{"compound": "SiCl3", "space_group": "No. 148", "method": "HISS", "computed bandgap [eV]": 6.99}
{"compound": "Pt5ScP", "space_group": "No. 123", "method": "OFR2", "computed bandgap [eV]": 0.00}
{"compound": "diantimony trioxide (Sb2O3)", "space_group": "No. 114", "method": "DFT (r2SCAN)", "ρ [g/cm3]": 5.409, "mean nearest-neighbor separation [angstrom]": 1.988, "a [angstrom]": 8.093, "c-axis length [angstrom]": 5.465, "avg. NN distance at the Sb site (5 neighbors) [angstrom]": 2.325, "experimental value": "Sb2O3 (phase not stated): density = 5.76 g/cm³ (one of two listed values)"}
{"compound": "ordered Sc0.25Ga0.25Al0.5N", "space_group": "No. 25", "system": "(001)-plane biaxial strain: -1%", "method": "DFT (r2SCAN)", "static relative permittivity": 9.7}